Simulation summary

Q: What does rev-vdW-DF2 on r2SCAN+rVV10 geometries give for the reaction Si-O + H2 → Si-H + H-O of one molecule with one Si-O bond in bridged organosilica glass (SiCOH) with 25% CH₂ and 75% O bridges (simulated as Si₃₂C₁₆O₄₈H₃₂) (site selected as typical, Si–O distance 1.62 Å, first shell of 3 O and 1 C for the attacked Si and 2 Si for the leaving O, Si–O–Si = 138°) (remark: barely checked against measurements; the glass is a bond-switching model; probably about 0.2 eV too low, to judge by coupled cluster on molecules)?
A: The transition state energy E_TS (referenced to the free gas and pristine glass) is 2.78 eV and the barrier height from the molecule's lowest-energy configuration adjacent to the bond is 2.78 eV.

Q: What does GGA-PBEsol give for tetragonal (P42/nmc) HfO2 with Gd on 6.25% of the cation sites and compensating vacancies on 1.56% of the O sites (clamped to the polar phase's (001) plane at +3% biaxial strain, in its own lowest orientation, one quasi-random Hf30Gd2O63 cell) (remark: not checked against measurements; the tetragonal cell is distorted, and is tetragonal only on average)?
A: The shortest edge length of the pseudo-cubic unit cell is 5.058 angstrom, the intermediate edge length of the pseudocubic cell is 5.187 angstrom and the length of the longest pseudocubic cell edge is 5.404 angstrom.

Task: estimate the transition-state theory on ωB97M-V//r2SCAN+rVV10 result for the etch step (*O)2Si(OH)2 + HBr(g) → (*O)2SiBr(OH) + H2O(g) (HBr replacing OH) on α-quartz SiO₂(0001) with 9.7 OH per nm², all in geminal Si(OH)2 pairs (surface area of 1.44 nm² per cell) (remark: r2SCAN+rVV10 missed its lab check on barriers).
Answer: base-10 logarithm of the forward rate per unoccupied site in s⁻¹, from the gas at 1 Torr, 25 °C -13.3, base-10 logarithm of the forward rate per unoccupied site in s⁻¹, from the gas at 1 Torr, 250 °C -6.7, base-10 logarithm of the forward rate per unoccupied site in s⁻¹, from the gas at 1 Torr, 600 °C -3.1, log10 of the unimolecular rate constant in s⁻¹ at 25 °C, adsorbed state to transition state -7.4 and log10 of the unimolecular rate constant in s⁻¹ at 250 °C, adsorbed state to transition state 0.7

Task: estimate the r2SCAN on HSE06 geometries result for a Fe-on-Si substitution (Fe(Si)) in sinoite (Si₂N₂O) (charge 0, spin 2, about C1 symmetry, nucleus: Fe with 1 O at 1.77 Å and 3 N at 1.81 to 1.88 Å, part of the defect and with the most spin).
Answer: net spin within the atom's Voronoi cell 3.333 electrons

Q: What does r2SCAN-D4//ωB97X-D3(BJ) give for the gas-phase reaction Si(CH3)3(NHSi(CH3)3) + cyclo[OSiH2OSiH2OSiH2] → Si(CH3)3(NHSiH2OSiH2OSiH2OSi(CH3)3) (second reactant: a molecular model of a siloxane ring of three Si; surface modeled: silica) (remark: not checked against measurements)?
A: The singlet TS enthalpy relative to isolated reactants (T = 298 K) is 105.0 kJ/mol.

Task: estimate the HISS result for interstitial N₂ in amorphous In-Zn-O (In:Zn = 1:1) (at a site beside a void where it rests at charge 0 as an N2 molecule, with N bonded to Zn at 2.36 Å, and N bonded to Zn at 2.37 Å, Fermi level at the conduction band minimum, against N2 gas) (remark: a learned potential made the glass; not checked against measurements; without dispersion; one site in one model).
Answer: E_f (q = 0) 2.17 eV

Task: estimate the r²SCAN result for an O atom (bonded to 3 In; 2.91 Å from the defect) at an O vacancy holding one H (charge +1; as H on metal; the missing O was bonded to 4 In; nearest metals In at 2.2 Å, In at 2.3 Å, In at 2.5 Å, In at 2.7 Å and Zn at 2.9 Å) in amorphous indium zinc oxide with an atomic In:Zn ratio of 5:1 (remark: such values missed their lab check; a learned potential made the glass).
Answer: ¹⁷O NMR quadrupolar coupling parameter C_Q 6.12 MHz and quadrupolar asymmetry parameter η_Q 0.75

Task: estimate the RPBE//rev-vdW-DF2 result for C adatom overlayer on Ru(101̄5) (in-plane cell area 1.35 nm²) (remark: lies above a mixture of thinner and denser layers in rev-vdW-DF2).
Answer: integral formation energy per adsorbate at 5.9 nm⁻², CH₄(g)/H₂(g) references 1.63 eV

Q: What does HSE give for Sr1 Zn2 in Imma (structure optimized with r2SCAN, axes chosen so that b > c > a)?
A: The G/A (ballistic) across (001) is 0.391 ×10¹⁵ S/m², the G/A (ballistic) across (100) is 0.392 ×10¹⁵ S/m², the G/A (ballistic) across (010) is 0.396 ×10¹⁵ S/m², the G/A (ballistic) across (110) is 0.390 ×10¹⁵ S/m², the G/A (ballistic) across (101) is 0.396 ×10¹⁵ S/m² and the G/A (ballistic) across (011) is 0.391 ×10¹⁵ S/m².

Task: estimate the r²SCAN result for an O atom (bonded to 1 In, 1 Ga and 1 Zn at 1.86 to 2.17 Å) in amorphous indium gallium zinc oxide with an atomic ratio of In:Ga:Zn = 3:1:2 (quenched sample no. 1, free of defects) (remark: such values missed their lab check; a learned potential made the glass).
Answer: ¹⁷O NMR quadrupolar coupling parameter C_Q 2.80 MHz and quadrupolar asymmetry parameter η_Q 0.89

Q: What does HSE06 on r2SCAN geometries give for an O atom (neighbours Ga at 1.82 Å (which has 4 O), In at 2.05 Å (5 O), In at 2.22 Å (7 O); 2.52 Å from the defect) at an O vacancy holding two H (charge 0; as two H on metals; the missing O was bonded to 1 In and 2 Ga; nearest metals Ga at 1.8 Å, In at 2.2 Å, Ga at 2.5 Å, Ga at 2.9 Å and Ga at 3.5 Å) in amorphous indium gallium oxide with an atomic In:Ga ratio of 3:1 (remark: such values missed their lab check; a learned potential made the glass)?
A: The ¹⁷O NMR quadrupolar coupling parameter C_Q is 5.92 MHz and the quadrupolar asymmetry parameter η_Q is 0.11.

Q: What does r2SCAN+rVV10 on rev-vdW-DF2 geometries give for an ordered monolayer of the carboxylic acid C7HF5O2 (R-COOH → RCOO* + ½ H2, R = pentafluorophenyl) on bare Cu(111) (3.64 molecules per nm², 2 per cell) (remark: this kind of calculation missed its lab check; such changes were mostly too negative)?
A: The work function shift ΔΦ on coating is 0.16 eV.

Q: What does RPBE on r2SCAN geometries give for a Ru-on-C substitution (Ru(C)) in C1 Nb1 in Fm3̄m (remark: not checked against measurements; the ideal crystal is unstable in this method)?
A: The defect formation energy of dissolved Ru, carbon chemical potential from diamond, Ru from its bulk is 4.76 eV.

Task: estimate the HSE result for a Sb-on-In substitution (Sb(In)) in Al7 In1 N8 in Cm (atomically ordered alloy).
Answer: most positive thermodynamically stable charge state 2 e

Task: estimate the r2SCAN+rVV10 result for a bilayer of MoSSe (S-Mo-Se from the bottom) on WSe2 with its upper layer shifted 7/12 of the cell's long diagonal from AbA AbA stacking (sites lettered from the bottom, anions in capitals, strained to a common lattice, AbA BcB is at 1/3) (remark: not checked against measurements).
Answer: energy relative to AbA BcB stacking 14.20 meV per unit cell, interlayer distance between facing atomic planes 3.235 angstrom and dipole potential step (upper vacuum relative to lower vacuum) 655.4 mV

Q: What does optB88-vdW//rev-vdW-DF2 give for the surface reaction Al(N(CH₃)₂)3(ads) → Al(N(CH₃)₂)2(ads) + N(CH₃)₂(ads) on Al₃Sc(111) with mixed Al/Sc termination (remark: this method puts whole depositions too far uphill)?
A: The surface reaction energy ΔE, each adsorbate in its own cell is 0.08 eV.

Q: What does r²SCAN give for Bi3 In4 Pb1 in I4/mcm (r2SCAN lattice parameters and atomic positions) (remark: without dispersion, so weakly bound layers or chains may lie too far apart)?
A: The ⟨v_F⟩ is 6.94 ×10⁵ m/s.

Q: What does RPBE//rev-vdW-DF2 give for CH₃N(CH)CHCHNCH₃* → CH₃NCHCH* + CH₃NCH* on Co/Si-terminated CoSi(100) (remark: not checked against measurements)?
A: The surface reaction energy ΔE, each adsorbate in its own cell is -0.32 eV.

Q: What does r2SCAN+rVV10 give for the reaction As-Se + H2O → As-OH + H-Se of one molecule with one As-Se bond in amorphous As2Se3 (at one 2.52 Å bond picked for a low transition state, with the attacked As bonded to 3 Se, and the leaving Se to 2 As at an angle of 87° to the bond, before the molecule comes) (remark: a learned potential made the glass)?
A: The Bader charge on As at the site of attack is 0.54 e and the Bader charge on the leaving Se atom is -0.42 e.

Q: What does transition-state theory on RPBE//r2SCAN+rVV10 give for the etch step (*Ge)2(*SiCl)GeCl + HCl(g) → (*Ge)2GeCl2 + *SiHCl (HCl breaking the Ge-Si dimer bond) on Si₀.₅Ge₀.₅(100)-(2×1):Cl (one Cl per dimer atom) (attack on the 2.47 Å bond of Ge, initial distances to Cl, Ge, Ge and Si of 2.16, 2.44, 2.45 and 2.47 Å respectively, 1.22 nm² slab cell) (remark: r2SCAN+rVV10 missed its lab check on barriers; one random arrangement of the alloy)?
A: The log10 of the forward rate per vacant site (s⁻¹) from the gas at a reactant partial pressure of 1 Torr and 25 °C is -34.5, the log10 of the forward rate per vacant site (s⁻¹) from the gas at a reactant partial pressure of 1 Torr and 250 °C is -18.5 and the log10 of the forward rate per vacant site (s⁻¹) from the gas at a reactant partial pressure of 1 Torr and 600 °C is -9.9.

Task: estimate the HSE06-D3//r2SCAN+rVV10 result for TiCl₄ on unpassivated InAs(110) (undissociated, 0.64 molecules/nm²) (remark: the same calculation in r2SCAN+rVV10 missed its lab check).
Answer: E_ad (negative values indicate attraction to the surface) -1.32 eV

Q: What does LAK on r2SCAN geometries give for an O atom (bonded to 2 In, 1 Ga and 1 Zn at 1.88 to 2.26 Å) in melt-quenched amorphous InGaZnO₄ (quench rate 3 K/ps) (quenched sample no. 7, free of defects) (remark: such values missed their lab check; a learned potential made the glass)?
A: The ¹⁷O NMR quadrupolar coupling parameter C_Q is -2.33 MHz.

Q: What does rev-vdW-DF2 on r2SCAN+rVV10 geometries give for the reaction Si-CH3 + HCl → Si-Cl + CH4 of one molecule with one Si-CH3 bond in porous OSG (SiCOH) with CH3/Si = 2/3 (Si₂₇C₁₈O₄₅H₅₄ cell) (3 typical bonds, averaged) (remark: barely checked against measurements; the glass is a bond-switching model; probably about 0.2 eV too low, to judge by coupled cluster on molecules)?
A: The transition state energy E_TS (referenced to the free gas and pristine glass) is 1.65 eV and the barrier height from the molecule's lowest-energy configuration adjacent to the bond is 2.00 eV.

Q: What does HSE06 on r2SCAN+rVV10 geometries give for polar orthorhombic (Pca21) Hf0.5Zr0.5O2 with Al on 6.25% of the cation sites and compensating vacancies on 1.56% of the O sites (clamped to the polar phase's (111) plane at 0% biaxial strain, in its own lowest orientation, one quasi-random Hf15Zr15Al2O63 cell) (remark: not checked against measurements)?
A: The calculated band gap (counting any defect levels) is 5.18 eV.

Q: What does ωB97X-D3(BJ) give for gaseous Si(OEt)2 (name: diethoxosilicon)?
A: The zero-point energy is 3.896 eV.

Task: estimate the r²SCAN result for t-HfO₂:B (P42/nmc) with 6.25% B on the cation sublattice and 1.56% charge-compensating V_O on the O sublattice (0 GPa, Hf₃₀B₂O₆₃ quasirandom supercell, single configuration) (remark: not checked against measurements; the tetragonal cell is distorted, and is tetragonal only on average).
Answer: shortest edge length of the pseudo-cubic unit cell 5.057 angstrom, intermediate edge length of the pseudocubic cell 5.063 angstrom and length of the longest pseudocubic cell edge 5.197 angstrom

Q: What does r²SCAN give for an O atom (bonded to 4 In; 3.24 Å from the defect) at an O vacancy holding one H (charge -1; as H on metal; the missing O was bonded to 3 In; nearest metals In at 2.1 Å, In at 2.2 Å, In at 2.3 Å, In at 2.6 Å and In at 3.6 Å) in amorphous In-Ga-Zn oxide (In:Ga:Zn = 10:1:1) (remark: not checked against measurements; a learned potential made the glass; it may ionize in a larger cell; metals trap two of the electrons, and in HSE06 such forms are almost never as stable as charge +1; without the cell's charged background, about 0.2 eV higher per unit of positive charge; with the core hole its sign may differ)?
A: The initial-state O 1s binding energy relative to the average for oxygen in the defect-free film is -0.26 eV and the initial-state contribution to the O 1s binding energy shift, referenced to the same atom with no defect present is 0.07 eV.

Task: estimate the PBE0-D3(BJ) result for gaseous SnMe3Cl.
Answer: Sn-L bond length (L bound through C) 2.134 angstrom, Sn-L bond length (L bound through Cl) 2.362 angstrom, q_IAO of the central Sn 1.25 e and atoms-in-molecules (AIM) charge of the central Sn atom 1.70 e

Task: estimate the r2SCAN+rVV10 result for the etch step *NbO + *Cl → NbOCl(g) (the Nb is an adatom, and takes Cl from the terrace) on Nb(110) with 4.9 Cl/nm² on the terrace (surface area of 1.23 nm² per cell) (remark: not checked against measurements; the open-shell product is less sure).
Answer: ΔE_rxn (to separated products) 5.60 eV and desorption energy of the product molecule 5.74 eV

Task: estimate the r2SCAN ΔSCF result for an In atom (neighbours O at 2.07, 2.17, 2.18, 2.23, 2.26 and 2.35 Å; nearest metal Zn at 3.17 Å; 2.71 Å from the defect) at interstitial H (charge +1; as a hydroxyl; nearest metals In at 2.6 Å, In at 2.6 Å, In at 2.7 Å, Ga at 2.8 Å and In at 3.0 Å) in amorphous indium gallium zinc oxide with an atomic ratio of In:Ga:Zn = 4:2:3 (remark: not checked against measurements; a learned potential made the glass; without the cell's charged background, about 0.2 eV higher per unit of positive charge).
Answer: In 3d core-level shift (CLS) from the mean In binding energy in the pristine film 0.26 eV

Task: estimate the HSE result for V_O defect in the interface region of a-Al₂O₃ on a-In₃GaZn₂O₈ (within a-Al₂O₃, 5.2 Å beyond interface 1, first shell of 4 Al) (remark: one site in one model).
Answer: net spin polarization N↑ − N↓ in charge state +1 1 Bohr magnetons, minimum Al–Al distance across the vacancy (q = +1) 2.92 angstrom and Hirshfeld spin on the main spin-bearing atom, Al, q = +1 0.33 Bohr magnetons

Task: estimate the LC-ωPBE-D3(BJ)/SMD//B3LYP-D4 result for the cleavage of the Si–Si bond in the Si cluster model Si(SiH₃)F₂-SiH₃ by aqueous OH⁻ (3 additional explicit water molecules, 1 M etchant, associative mechanism) (remark: this method missed its lab check; the change with temperature is unreliable).
Answer: log10 of the reaction rate per bond in 1/s from the Eyring equation at 80 °C with 1 M etchant 4.0